{"formula": "MnAl₆Si₂", "sg": "#189", "xc": "LDA", "remark": "doubtful: it includes the strain energy of another functional's geometry", "formation energy [eV/atom]": -0.06}